First-principles data

We ran harmonic transition-state theory on rev-vdW-DF2 on the decomposition of surface-bound N$_{2}$H$_{4}$ to surface-bound NH$_{2}$NH and H on Ru(10$\bar{1}$5) with 5.9 coadsorbed C$_{2}$H$_{5}$ per nm² (1.35 nm² of surface per periodic cell) (remark: this method missed its lab check on clean surfaces' barriers; the layer has a lower arrangement that the search missed; the barrier may be too high, as the path starts above the reactants' lowest state; the search may have missed a lower arrangement of the layer; any barrier to entering the layer is left out) and found that its log10 of the reactive uptake coefficient at 300 °C, excluding site blocking by the layer is -1.5.